HfCrAl in Imma was studied in r²SCAN, where its quadrupole coupling size (Cr) equals 6.02 MHz, its highest NQR line (Cr) equals 3.01 MHz, its field gradient Vzz (Al) equals 1.74 ×10²¹ V/m², its field gradient's asymmetry (Al) equals 0.42, its quadrupole coupling size (Al) equals 6.17 MHz and its highest NQR line (Al) equals 1.79 MHz.